Simulation summary

Crystal, Space group, Functional, Electron effective mass [m_e]
rhombohedral NaLiCaMgBr₆, R3, r²SCAN, 0.35
SrCaTi2F12, R-3m, r²SCAN+D3(BJ)-ATM, 5.25